DFT results

Q: What does r2SCAN give for YCu3S3 (R-3)?
A: The calculated E$_g$^dir is 1.75 eV.
Experimentally, YCu3S3 (trigonal, P-3) has a band gap of 1.78 eV (conductivity).

Q: What does r2SCAN give for MoB$_2$O$_6$ (#10)?
A: The V/N is 14.3 Å³/atom.

Task: estimate the r2SCAN result for MoNa$_2$O$_4$ (#62).
Answer: shear modulus G 18 GPa and modulus of elasticity in tension 46 GPa

Q: What does r²SCAN+rVV10 give for PdGe$_4$O$_4$ (#216)?
A: The compression modulus is 44 GPa.

Task: estimate the r2SCAN result for Cu16Se3S5 (P1).
Answer: V/N 15.7 Å³/atom

Q: What does HSE06 give for ZnSnN2 (P-4m2)?
A: The magnetization M is 0.00 μ_B/atom.

Task: estimate the r2SCAN result for Y7In3O2 (Cmmm).
Answer: magnetization M 0.00 μ_B/atom

Task: estimate the r²SCAN+rVV10 result for SnGa$_3$Te$_4$ (#12).
Answer: shear modulus G 11 GPa and modulus of elasticity in tension 28 GPa